When an H atom (neighbours Ga at 1.80 Å (which has 4 O), In at 1.97 Å (4 O), In at 2.41 Å (5 O); nearest O at 2.43 and 2.58 Å) at an O vacancy holding one H (charge -1; as H on metal; the missing O was bonded to 2 In and 1 Ga; nearest metals Ga at 1.9 Å, In at 2.2 Å, In at 2.3 Å, In at 3.0 Å and In at 3.6 Å) in amorphous InGaO_x (In/Ga = 2/1) is calculated with HSE06 on r2SCAN geometries (remark: such values missed their lab check, which had only other elements; a learned potential made the glass; it may ionize in a larger cell; metals trap two of the electrons, and in HSE06 such forms are almost never as stable as charge +1; includes a lasting rearrangement of the glass), the nuclear quadrupole coupling constant C_Q of ²H is 0.037 MHz and the asymmetry ηQ of the quadrupole coupling tensor is 0.81.

We ran rev-vdW-DF2 on the reaction Hf(MeCp)2N* → Hf(MeCp)2* + N* on Hf/N-terminated HfN(100) (remark: this method missed its lab check; an adsorbate's ring lies on the surface, and has nearly left its metal; the barrier may be far too high, as the path may not begin at the reactant's lowest pose) and found that its activation energy (Ea) relative to the adsorbed reactant state is 2.68 eV.

When the reaction Rh(hfac)(CO)₂* → Rh(hfac)(CO)* + CO* on Rh(211) precovered with 5.6 Al per nm² (1.78 nm² cell, hfac: hexafluoroacetylacetonate) is calculated with harmonic transition-state theory on optB88-vdW//rev-vdW-DF2 (remark: the same calculation in rev-vdW-DF2 missed its lab check on clean surfaces' barriers; may be too fast, as any rise to the separated fragments isn't counted), the log₁₀ of the surface reaction probability per collision from the gas phase at 300 °C is 0.0.

When SiHC(CH₃)(NCH₃)₂* dissociation to SiC(CH₃)(NCH₃)₂* + H* at the (111) surface of nickel is calculated with harmonic transition-state theory on r2SCAN+rVV10//rev-vdW-DF2 (remark: the same calculation in rev-vdW-DF2 missed its lab check on barriers; the saddle is mainly another motion than the bond's breaking; further bonds break past the saddle), the log10(kf/s⁻¹) at 200 °C is 11.6, the log10(kf/s⁻¹) at 300 °C is 11.9, the log10(kf/s⁻¹) at 400 °C is 12.1 and the log10 kb (s⁻¹ per site, unit coverages) at 300 °C is 13.1.

We ran ωB97M-V/C-PCM//B3LYP-D4 on the aqueous cleavage of the Si-O bond of Si(OH)F2-OH by HF2⁻ with NH4⁺ (associative reaction path, 1 M etchant as a preformed complex, 3 added explicit waters) (remark: this method missed its lab check; the change with temperature is unreliable) and found that its log10(k_Eyring/s⁻¹) per bond at 80 °C with 1 mol/L pre-associated etchant is 7.1.

When an O atom (bonded to 1 In and 2 Ga; 2.66 Å from the defect) at an O vacancy holding one H (charge +1; as H on metal; the missing O was bonded to 1 In and 2 Ga; nearest metals Ga at 1.8 Å, Ga at 1.9 Å, In at 2.1 Å, Ga at 3.0 Å and Ga at 3.3 Å) in amorphous In-Ga oxide (In:Ga = 1:2) is calculated with LAK on r2SCAN geometries (remark: such values missed their lab check; a learned potential made the glass), the nuclear quadrupole coupling constant C_Q of ¹⁷O is 5.29 MHz.

When monoclinic (P21/c) HfO2 with Mg on 6.25% of the cation sites and W on 6.25% of the cation sites (stress-free, one quasi-random Hf28Mg2W2O64 cell) is calculated with DFT-PBEsol (remark: not checked against measurements), the mean optical dielectric constant is 5.07.

When the elementary step CH₃CH₂OH* → CH₃CH₂O* + H* over Mo(110) in the presence of 1.7 adsorbed PhEt molecules per nm² (1.75 nm² cell, PhEt: ethylbenzene) is calculated with RPBE//rev-vdW-DF2 (remark: not checked against measurements; the search may have missed a lower arrangement of the layer), the reaction energy relative to isolated adsorbed species, without coadsorbate interactions is -1.32 eV.

When ScPtGa [Pnma] is calculated with TASK (remark: not checked against measurements), the spin-summed Fermi surface area is 22.0 Å⁻², the mean Fermi velocity vF is 6.55 ×10⁵ m/s and the electronic density of states at the Fermi energy, N(EF) is 0.395 states/(eV atom).

We ran rev-vdW-DF2 on an ordered monolayer of the alkyne C12H5F17 (R-C≡CH → RCC* + ½ H2, R = 1H,1H,2H,2H-perfluorodecyl) on bare Ir(111) (3.14 molecules per nm², 2 per cell) (remark: this kind of calculation missed its lab check) and found that its adlayer thickness from the outermost atom of the uncoated surface to that of the adsorbates, disregarding hydrogen is 12.9 Å.

When the Moᵢ defect in wurtzite gallium(III) nitride [#186] (charge +1, spin 1/2, about C3v symmetry, nucleus: Ga with 4 N at 1.93 to 1.95 Å, 3.78 Å from the atom with the most spin, mean of 3 alike) is calculated with PBEsol on HSE06 geometries (remark: the sign means little, as η is near 1), the ⁶⁹Ga quadrupole coupling constant is 2.24 MHz.

When an ordered monolayer of the amine C8H19N (R-NH2 → RNH2*, R = octyl) on bare Ag(111) (4.63 molecules per nm², 1 per cell) is calculated with r2SCAN+rVV10 on rev-vdW-DF2 geometries (remark: not checked against measurements), the energy change per molecule on reaction of the gas with the uncoated surface (negative if energy is released) is -1.13 eV and the work function of the bare surface is 4.53 eV.